the reaction 1/2 [Cu(iPr-amd)]2(g) + 1/2 Al(C2H5)3(g) → Cu(s) + 1/2 Al(iPr-amd)(C2H5)2(g) + 1/2 HiPr-amd(g) + 1/2 C2H4(g), HiPr-amd: N,N'-diisopropylacetamidine, iPr-amd: N,N'-diisopropylacetamidinate
functional: ωB97M-V with measured sublimation enthalpies
remark: this method missed its lab check
ΔH_298K for the reaction: -0.97 eV

α-quartz SiO2(0001) at a geminal silanol density of 9.7 nm⁻², reaction O-H* + SiH3(NiPr2) → O-SiH3* + HNiPr2 (first ligand exchange), 1.44 nm² cell
functional: ωB97M-V//r2SCAN+rVV10 with a CCSD(T) cluster correction
remark: r2SCAN+rVV10 missed its lab check on barriers; the saddle covers only part of the step
E_a from the adsorbed state: 0.23 eV
E_TS relative to separated reactants: -0.44 eV
barrier for the back reaction of the adsorbed products: 0.58 eV
overall energy barrier including desorption (largest rise from any state to a later one): 0.38 eV

amorphous phase of Ta3N5, one Ar atom, at one cell's bottleneck, in a ring of 5 Ta and 5 N atoms, centred 1.68 Å from the nearest atom of the undisturbed glass, closest contact Ar to N 2.50 Å
functional: r2SCAN+rVV10
remark: a learned potential made the glass; bonds of the glass change; a lower path may be missing
jump length across the barrier: 2.5 Å
maximum net displacement of a glass atom in the jump over the barrier: 0.6 Å
single-hop migration barrier from the shallower site (coarser settings): 0.49 eV
single-hop migration barrier from the deeper site (coarser settings): 0.66 eV

monoclinic HfO2, complex of a vacant O site and a substitutional W impurity at the Hf site, charge -1, spin 3/2, on the O site with 3 Hf at a mean 2.08 Å, about C1 symmetry, nucleus: Hf with 7 O at 2.07 to 2.27 Å, 3.51 Å from the atom with the most spin
functional: HSE06 hybrid DFT
atomic spin population (Voronoi partitioning): 0.011 electrons
integrated d spin density inside the atomic PAW sphere: 0.010 electrons